{"formula": "Co6SiSb", "sg": "No. 123", "xc": "MACE-MPA-0 (machine-learned potential)", "remark": "without LO-TO splitting", "highest zone-center phonon [cm-1]": 269}